Simulation summary

1. cubic CaSiO3 perovskite, -1% uniaxial strain along [001]: LDA (remark: without LO-TO splitting) ω_max(Γ) 803 cm⁻¹
2. Lu2InSn3O6 (C2/m), -3% biaxial strain in the (010) plane, other dimensions held: PBEsol (remark: without LO-TO splitting) ω_max(Γ) 601 cm⁻¹
3. ordered RhSn1.5Ge0.5 (Fmm2): PBEsol (remark: without LO-TO splitting) ω_max(Γ) 247 cm⁻¹
4. ScGaAlN3 (Imm2): PBEsol (remark: without LO-TO splitting) ω_max(Γ) 633 cm⁻¹